With HSE06, we obtain for cubic BiInCs2Br6 in Fm-3m ((001) biaxial strain, ε = -2%) an electron band mass of 0.17 mₑ.
With G0W0+BSE, we obtain for BaCaZr2O6 in P4/mmm a binding energy of the lowest Q = 0 exciton of 0.601 eV and a real part of the complex refractive index at 589 nm with excitonic effects of 2.086.
With PBEsol+SOC, we obtain for CoPd in Pmma (-1.5% biaxial strain in the (001) plane) a net magnetic moment μ of 1.11 μB/atom. When unstrained CoPd (phase not stated) is measured, the saturation moment per atom is 1.16 μB.
With r²SCANh, we obtain for Nb3TeI7 in P3m1 (-0.8% uniaxial strain along [11-20]) a calculated direct gap Eg,dir of 1.165 eV.
Calculations on trigonal Pb2Rb2PAs in P3m1 with PBEsol yield a G_VRH of 13.65 GPa, an E_Hill of 34.32 GPa, an elastic stiffness coefficient c11 of 46.26 GPa, an elastic stiffness coefficient c12 of 16.48 GPa and an elastic stiffness coefficient c13 of 14.23 GPa.
With PBEsol, we obtain for orthorhombic Al5TaTi6 in Cmmm an average volume per atom of 16.0 Å³ per atom.
With r2SCAN, we obtain for tetragonal Al5Co4Mo in P4/mmm a cell parameter a of 2.818 Å, a c-axis lattice parameter of 15.10 Å, a mass per unit volume of 6.461 g cm⁻³, a mean nearest-neighbour (NN) spacing of 2.467 Å, a shortest bond length from Mo to its first coordination sphere of 2.766 Å and a distance from molybdenum to the furthest atom in its first coordination sphere of 2.818 Å.
Calculations on Pt4NiCu5 in P4/mmm (+2% biaxial strain in the (001) plane) with PBEsol yield a net magnetic moment μ of 0.03 μB/atom.